{"compound": "ordered Hg0.25Zn0.75S", "space_group": "P-4m2", "method": "DFT-PBEsol", "unit cell dimension a [angstrom]": 3.860, "c [angstrom]": 11.09, "ρ_calc [g/cm3]": 5.276, "mean nearest-neighbor separation [angstrom]": 2.352}